Calculated properties

Crystal & Space group & Case & Functional & Remark & Result \\
\hline
ZrCl$_{4}$/TiN(100), clean surface & - & molecular adsorption, coverage 0.86 nm⁻² & r²SCAN+rVV10 & - & net atoms-in-molecules (Bader) charge on the adsorbate -0.73 e; change in surface work function due to the adsorbate 0.97 eV \\
low-density a-InGaZnO$_{4}$ model with ρ = 5.24 g·cm⁻³ & - & O atom (bonded to 1 In, 1 Ga and 1 Zn at 1.79 to 2.11 Å), defect-free, melt-quenched sample 7 & r²SCAN with semicore states & such values missed their lab check; a learned potential made the glass & nuclear quadrupole coupling constant C_Q of ¹⁷O 5.61 MHz \\
V_O with 2 N substituted for 2 adjacent O near the amorphous SiO$_{2}$/amorphous InGaZnO$_{4}$ interface (model 2) & - & 3.2 angstroms inside the InGaZnO$_{4}$ (amorphous) from interface 1 & HISS & one site in one model; shallow levels aren't counted; a nearby site is lower; a lower state of another sort isn't counted; the defect moves or rebonds away from this site; includes a wider rearrangement of the stack & lowest-formation-energy charge state with the Fermi level at the valence band edge of amorphous InGaZnO$_{4}$ 4 e; stable charge state at the CBM of amorphous InGaZnO$_{4}$ 0.00 e \\
gas-phase dissociative ionization e⁻ + NEt3 → CH3CHN(CH2CH3)2⁺ + H + 2 e⁻ & - & parent molecule: triethylamine & ωB97M-V//ωB97X-D3(BJ) & - & thermochemical reaction threshold ΔE(0 K) 8.66 eV \\
benzaldehyde adsorbed on bare β-Mo2N(001) & - & molecular adsorption, coverage 0.69 nm⁻² & vdW-DF2 & the same calculation in r2SCAN+rVV10 missed its lab check; the surface is metastable, as it has a lower form & adsorption energy, defined as E(adsorbate/surface) − E(surface) − E(free adsorbate) -2.00 eV \\
the reaction CNH* → NH* + C* on Si-terminated MnP-type RhSi(011) (axes b < a < c) & - & - & optB88-vdW//rev-vdW-DF2 & the same calculation in rev-vdW-DF2 missed its lab check; the barrier may be too low, as DFT didn't follow the whole path & E$_{TS}$ − E$_{IS}$, with the adsorbed reactant as initial state 2.32 eV \\
clean (110) surface of molybdenum & - & reaction C6H6N* + H2O → aniline + OH* at a full inhibitor layer of aniline (bound by aniline → C6H6N* + ½ H2; 2.6 per nm²), in-plane cell area 1.54 nm², pressure of the gas 10 Pa & transition-state theory on rev-vdW-DF2//r²SCAN+rVV10 & r2SCAN+rVV10 missed its lab check on layers' densities and losses & Arrhenius activation energy at 250 °C, relative to the adsorbed state 1.26 eV; lg(k/s⁻¹) for the reaction starting from the adsorbed state, 250 °C -2.3; log10 of the backward rate constant (s⁻¹) at 250 °C 9.1; Arrhenius activation energy for desorption of the gaseous product at 250 °C 1.28 eV; common logarithm of k$_{des}$ in s⁻¹ for the volatile product at 250 °C 8.3; log10 of the reaction probability per impingement at T = 250 °C -15.7 \\
fully OH-covered 4H-SiC(0001) with one OH on each top Si site & - & reaction O-H* + MoF6 → O-MoF5* + HF, slab cell with a surface area of 0.98 nm² & rev-vdW-DF2//r²SCAN+rVV10 & r2SCAN+rVV10 missed its lab check on barriers; a higher saddle may lie on the way; an electron probably moves on adsorption; on the hexagonally stacked one of this polytype's two terraces & activation barrier from the adsorbed state 0.39 eV \\
aqueous-phase H$_{2}$O$_{2}$/HF oxidation of the Si–Si bond in a Si(SiH$_{3}$)F$_{2}$-SiH$_{3}$ cluster representing silicon & - & 3 more explicit waters, c(etchant) = 1 mol/L, etchant preassembled, oxidation in multiple steps & PBE0-D3(BJ)/SMD//B3LYP-D4 & this method missed its lab check & Gibbs free energy of the reactant complex relative to the separated reactants at 25 °C 29.4 kJ/mol; relative Gibbs energy of the intermediate adduct (25 °C, separated reactants taken as zero) 39.0 kJ/mol; G(TS2) − G(separated reactants) for Si–O bond making, Si–Si and O–O bond breaking and H transfer at 25 °C 55.4 kJ/mol; G$_{rel}$ of the product complex (25 °C, reference: infinitely separated reactants) -511.6 kJ/mol \\
CH3CHC(O)CHCCC adsorbed on Ir(211) & - & - & rev-vdW-DF2 & - & net QTAIM charge on the adsorbate -0.96 e; work function change upon adsorption at one adsorbate per 1.09 nm² -0.51 eV; largest harmonic frequency of the adsorbed species 3040 cm^-1 \\
scandium trialuminide (Al$_{3}$Sc) & Pm$\bar{3}$m, #221 & off-center H on the Al site & LAK + defect scattering theory & not checked against measurements & residual resistivity per atomic percent in the dilute limit 10.4 μΩ cm per at.% \\
gaseous In(PH3) & - & name: (phosphine)indium & binary-encounter-Bethe (BEB) theory on Hartree-Fock orbitals with an ωB97M-V threshold & not checked against measurements & ionization rate constant K$_{iz}$ for Maxwellian electrons at T$_{e}$ = 2 eV 3.5e-15 m³/s; ionization rate constant K$_{iz}$ for Maxwellian electrons at T$_{e}$ = 3 eV 1.2e-14 m³/s; ionization rate constant K$_{iz}$ for Maxwellian electrons at T$_{e}$ = 5 eV 3.9e-14 m³/s; ionization rate constant K$_{iz}$ for Maxwellian electrons at T$_{e}$ = 10 eV 1.2e-13 m³/s \\
V_O near the Al$_{2}$O$_{3}$/GaN(0001) interface & - & GaN(000$\bar{1}$)/a-Al$_{2}$O$_{3}$, N face, interface 2, 4.7 Å into a-Al$_{2}$O$_{3}$, site coordinated by 3 Al & HSE06 & one site in one model; includes a wider rearrangement of the stack; a lower structure may be missing; this method missed its lab check & effective correlation energy U for defect charge q = +1 0.25 eV \\
fourth intermediate in the aqueous cleavage of the Si-O bond of Si(OH)3-OSn(OH)3 (a cluster model of a silicate of Sn) by H3PO4 & - & 3 further explicit waters, etchant at 1 mol/L, associative path; at this point: adduct & B3LYP-D4/C-PCM & - & Si–O distance to the leaving group 1.940 Å \\
Cl monomer on Cu(100) & - & - & PBEsol & the same calculation in r2SCAN+rVV10 missed its lab check on barriers & hopping barrier along the easiest diffusion direction 0.132 eV \\
aqueous conversion of [Cu(NO2)(H2O)3] (roughly tetrahedral, singlet, ligand bound by 1 N) to [Cu(NO2)(H2O)2] (T-shaped, singlet, ligand bound by 1 N) & - & balanced by liquid water; ligand, in any protonation state: nitrite & r²SCAN-D4/SMD//B3LYP-D4 with no outer waters & not checked against measurements & standard free energy change ΔG° at 25 °C 5.7 kJ/mol \\
the reaction CH3CO* → CH3* + CO* on Ni-terminated δ-Ni2Si(100) (axes b < a < c) & - & - & harmonic transition-state theory on RPBE//rev-vdW-DF2 & - & lg(k$_{fwd}$/s⁻¹) at 200 °C 5.1; lg(k$_{fwd}$/s⁻¹) at 300 °C 6.6; lg(k$_{fwd}$/s⁻¹) at 400 °C 7.7; log10 of the site-normalized backward rate constant in s⁻¹ at unit coverages, 300 °C 1.2 \\
gas-phase electron-impact dissociative ionization Se(CF$_{3}$)$_{2}$ + e⁻ → CF$_{3}$⁺ + Se(CF$_{3}$) + 2e⁻ & - & - & ωB97M-V//ωB97X-D3(BJ) & not checked against measurements & thermochemical reaction threshold ΔE(0 K) 11.63 eV \\
α-cristobalite SiO2(101) with 4.9 single silanols per nm² & - & etch step (*CH2)(*O)2SiF + HF(g) + H2O(g) → (*CH2)(*O)SiF2 + *OH + H2O(g) (HF breaking the Si-O back bond, with H2O as the proton's relay; CH2 in place of one of the site's O neighbours), 1.63 nm² cell & r²SCAN+rVV10 & - & calculated E$_{g}$ of the thin slab before reaction, surface states included 6.70 eV; calculated transition-state bandgap of the thin slab with surface states 6.19 eV; calculated E$_{g}$ (thin slab with surface states, after the step, any gaseous product desorbed) 6.51 eV \\
amorphous InGaO_x (In/Ga = 1/2) & - & O atom (neighbours Ga at 1.85 Å (which has 4 O), Ga at 1.87 Å (4 O), Ga at 1.91 Å (4 O); 2.35 Å from the defect) at an O vacancy (charge +2; the missing O was bonded to 4 Ga; nearest metals Ga at 2.1 Å, Ga at 2.1 Å, Ga at 2.1 Å, Ga at 2.2 Å and Ga at 3.3 Å) & LAK on r²SCAN geometries & such values missed their lab check; a learned potential made the glass & nuclear quadrupole coupling constant C_Q of ¹⁷O 6.28 MHz; EFG asymmetry parameter η 0.40 \\
unsupported (011) nanosheet comprising 6 cationic layers of orthorhombic Pca21-ZrO$_{2}$ & - & P ∥ c, 3 H$_{2}$O(ads) per face and 1 H⁺ transferred (+ face → − face) per 38 Å² cell & one-shot HSE06 on r²SCAN+rVV10 orbitals and geometries & this method missed its lab check; sensitive to the arrangement of H; the k-mesh can miss a band edge & bulk-referenced ionization potential of the positively polarized surface 7.21 eV; ionization energy from the bulk VBM at the negative polar surface 6.93 eV \\
the gas-phase reaction RhCl(PF3)2 + NH3 → Rh(NH2)(PF3)2 + HCl & - & - & ωB97M(2)//PBE0-D3(BJ) & not checked against measurements & reaction enthalpy at 298 K 81.6 kJ/mol \\
reaction Al(N(CH3)2)(dmap)* → Al(N(CH3)2)* + dmap* on Al/Ni-terminated NiAl(110) & - & dmap: 1-dimethylamino-2-propoxide & rev-vdW-DF2 & this method missed its lab check; a much lower path may exist; DFT didn't follow the whole path & E$_{TS}$ − E$_{IS}$, with the adsorbed reactant as initial state 1.77 eV \\
gas-phase dissociative electron attachment e⁻ + Mg(OH)(OMe) → Mg(OMe)⁻ + OH & - & - & B2GP-PLYP-D3(BJ)//ωB97X-D3(BJ) & not checked against measurements & thermochemical reaction threshold ΔE(0 K) 3.51 eV \\